{"compound": "SnIn₂La", "space_group": "P4/mmm, #123", "method": "PET-MAD-S 1.6 (machine-learned potential)", "bulk modulus [GPa]": 42}